DFT results

Compound; Case; Functional; Smallest interatomic distance between non-bonded adsorbate C and surface O atoms [angstrom]
benzene adsorbed on bare α-MoO3(010); adsorbed as the whole molecule, 0.77 per square nanometre; r2SCAN+rVV10; 3.10